1. tetragonal LaSiAl<sub>3</sub> (space group I4mm, no. 107): PBEsol formation energy -0.39 eV per atom
2. Rb2PbSb2 (space group Ibam): LDA (remark: doubtful: the gap is so narrow that the bands may be inverted) electron band mass 1.31 mₑ